Q: What does r2SCAN ΔSCF give for a Zn atom (neighbours O at 1.83, 1.89 and 1.99 Å; nearest metal Zn at 2.82 Å; 2.47 Å from the defect) at an O vacancy (charge +2; the missing O was bonded to 1 Ga and 3 Zn; nearest metals Zn at 2.0 Å, Zn at 2.5 Å, Zn at 2.8 Å, Zn at 2.8 Å and Ga at 3.0 Å) in amorphous In-Ga-Zn oxide (In:Ga:Zn = 1:3:6) (remark: not checked against measurements; a learned potential made the glass; includes a lasting rearrangement of the glass; without the cell's charged background, about 0.2 eV higher per unit of positive charge)?
A: The zinc 2p core-level binding energy minus its mean value in the film without defects is 1.07 eV.

Task: estimate the HSE06 ΔSCF on r2SCAN geometries result for a Zn atom (neighbours O at 1.89, 1.95, 1.97 and 2.00 Å; nearest metal Zn at 2.77 Å) in In-Zn-O in the amorphous phase (In:Zn at. ratio 1:3) (sample 5, generated by quenching, no defect introduced) (remark: not checked against measurements; a learned potential made the glass).
Answer: zinc 2p core-level binding energy minus its mean value in the film without defects -0.03 eV

Task: estimate the r2SCAN ΔSCF result for a Zn atom (neighbours O at 1.93, 1.98, 2.02 and 2.40 Å; nearest metal Zn at 2.98 Å; 2.41 Å from the defect) at interstitial H (charge +1; as a hydroxyl; nearest metals Zn at 2.3 Å, Zn at 2.4 Å, Zn at 2.5 Å, Zn at 2.6 Å and Zn at 3.1 Å) in In-Zn-O in the amorphous phase (In:Zn at. ratio 1:5) (remark: not checked against measurements; a learned potential made the glass; without the cell's charged background, about 0.2 eV higher per unit of positive charge).
Answer: zinc 2p core-level binding energy minus its mean value in the film without defects 0.78 eV

Task: estimate the LAK ΔSCF on r2SCAN geometries result for a Zn atom (neighbours O at 1.92, 1.99 and 2.00 Å; H at 1.75 Å; nearest metal Zn at 3.02 Å; 1.75 Å from the defect) at an O vacancy holding two H (charge 0; as two H on metals; the missing O was bonded to 1 In and 3 Zn; nearest metals Zn at 1.9 Å, Zn at 2.0 Å, In at 2.1 Å, Zn at 2.7 Å and Zn at 2.9 Å) in In-Zn-O in the amorphous phase (In:Zn at. ratio 1:2) (remark: not checked against measurements; a learned potential made the glass).
Answer: zinc 2p core-level binding energy minus its mean value in the film without defects 0.74 eV